## Ga1 In3 Pd4 Sr2 [#115], Ca on the Sr site (CaSr), 1 in 8
PBEsol results
energy of substitution: 0.16 eV